First-principles data

| crystal | symmetry | case | functional | remark | result |
|---|---|---|---|---|---|
| Au2ScMg | - | film, in (110) orientation,, about 9 Å thick | r²SCAN | - | mean density of states in a window of roughly ±0.2 eV centred on EF 0.549 states/eV per atom |
| CuNi4Co3 | P2/m | Ni_Co⁰ (site 1 of 2), 32-atom cell, from the pure elements | HSE | doubtful: it includes the strain energy of another functional's geometry | E_f -0.38 eV |
| HfZrTi2Fe4Ir4Ga4 | I-42m | - | TPSS | - | mean density of states in a window of roughly ±0.4 eV centred on EF 0.322 states/eV per atom |
| AlRu2La2(100) surface | Immm | 6.0 Å film | rev-vdW-DF2 | doubtful | mean density of states in a window of roughly ±0.2 eV centred on EF 0.725 states/eV per atom |